Simulation summary

an isolated pair of neutral Br and Te atoms (lowest electronic state found, spin-unrestricted) was studied in scalar-relativistic r2SCAN, where its net number of unpaired spins (1.3 Å apart) equals 1, its net number of unpaired spins (1.4 Å apart) equals 1, its net number of unpaired spins (1.5 Å apart) equals 1, its net number of unpaired spins (1.6 Å apart) equals 1, its net number of unpaired spins (1.8 Å apart) equals 1 and its net number of unpaired spins (2 Å apart) equals 1.

Within RPBE on rescaled r2SCAN geometries, one oxygen atom introduced into the amorphous Ti₃₇Al₂₇C₃₆ structure (in one cell, at the highest saddle of the easiest endless path, with nearby atoms Al 1.80, Al 1.87, Ti 1.96, Ti 2.46 Å away, without zero-point energy) (remark: not checked against measurements; the glass itself settled at a site, which makes this unsure; a site's energy may be too low, if the glass itself settled; a most stable site has a host atom moved to another place, and a lower one may have been missed; for H in metallic glasses such barriers are mostly above the measured ones; a learned potential made the glass) is found to have an activation energy of diffusion of 1.24 eV.

A vacancy of N next to interstitial H in Si2N2O (space group Cmc21) (charge +1, spin 1/2, about C1 symmetry, nucleus: Si with 1 O at 1.60 Å and 2 N at 1.69 to 1.71 Å, with the most spin) was studied in HSE06 (remark: this charge is never the stable one; the isotropic part lacks core polarization), where its principal ²⁹Si hyperfine value (smallest in size) equals -298 MHz, its principal ²⁹Si hyperfine value (middle in size) equals -300 MHz and its principal ²⁹Si hyperfine value (largest in size) equals -388 MHz.

Within harmonic transition-state theory on rev-vdW-DF2, the reaction HCOOH* → HCO* + OH* on Ru(0001) precovered with 1.9 (Cp) per nm² (slab cell with a surface area of 1.59 nm²) (remark: this method missed its lab check on clean surfaces' barriers; any barrier to entering the layer is left out; may be too fast, as any rise to the separated fragments isn't counted; a reactant or product has no intact minimum) is found to have a log10 of the reaction probability per collision from the gas (300 °C, if the layer doesn't block it) of 0.0.

Within PBEsol on r2SCAN+rVV10 geometries, a 180° domain wall on (21-30) in wurtzite-type GaN containing a N vacancy (IDB* with kinks 2.5 u.c. apart, migration step = shift of the existing kinks, q = +1, A_wall = 87 Å² per defect) (remark: not checked against measurements) is found to have a barrier for the same area of wall without the defect of 1.095 eV.

O_Se in diarsenic triselenide (As₂Se₃) (space group C2/m, no. 12) (4i Wyckoff site, 3 As neighbours, mean distance 2.64 Å, most favourable growth conditions, Δμ_O = -2.17 eV and Δμ_Se = -0.2 eV relative to the elemental phases) was studied in r2SCAN+rVV10 with HSE06 band edges (remark: a lower state may be missing; not checked against measurements), where its formation energy with Fermi level at valence band top (charge 0) equals 0.88 eV, its formation energy with Fermi level at valence band top (charge -2) equals 2.21 eV and its formation energy with Fermi level in mid gap equals 0.88 eV.

Within r2SCAN with semicore states, an O atom (bonded to 2 In and 2 Zn at 2.02 to 2.19 Å) in amorphous In-Ga-Zn-O (In:Ga:Zn = 2:1:2) (pristine, quenched model 2) (remark: such values missed their lab check; a learned potential made the glass) is found to have a quadrupole coupling C_Q of ¹⁷O of 3.41 MHz.

O interstitial in amorphous InGaZnO₄ (cooling rate 3 K/ps) (net defect charge -1, oxygen forming bonds of 1.94 and 2.04 Å to gallium and 2.29 Å to indium) was studied in r2SCAN (remark: a learned potential made the glass), where its Bader charge of that O equals -1.00 e.

Within scalar-relativistic MP2, a neutral N atom interacting with a neutral Mo atom in vacuum (most stable electronic state found, E = 0 for the dissociated atoms) (remark: not checked against measurements) is found to have an interaction energy (1.3 Å apart) of -0.571 eV, an interaction energy (1.4 Å apart) of -3.819 eV and an interaction energy (1.5 Å apart) of -5.248 eV.

Within HISS, Nᵢ in zincite (zinc monoxide) (spin-polarized, total moment 2 μB at charge state +1 and 1 μB at charge state 0) (remark: such values missed their lab check) is found to have a relaxation energy (charge +1, from the geometry of charge 0) of 1.25 eV, a Huang Rhys factor (charge +1, from the geometry of charge 0) of 32, an effective phonon energy (charge +1, along the +1/0 configuration coordinate) of 36 meV, a relaxation energy (charge 0, from the geometry of charge +1) of 1.38 eV, a Huang Rhys factor (charge 0, from the geometry of charge +1) of 33 and an effective phonon energy (charge 0, along the +1/0 configuration coordinate) of 39 meV.

Within LAK on r2SCAN geometries, an O atom (bonded to 1 In, 1 Ga and 1 Zn at 1.81 to 2.38 Å) in amorphous In-Ga-Zn oxide (In:Ga:Zn = 3:2:1) (defect-free, quenched sample 2) (remark: such values missed their lab check; a learned potential made the glass) is found to have a quadrupole coupling C_Q of ¹⁷O of -3.37 MHz.

Within ωB97M(2)//PBE0-D3(BJ), the gas-phase reaction GaEt3 + HF → GaEt2F + C2H6 is found to have a reaction enthalpy at 298 K of -129.8 kJ/mol.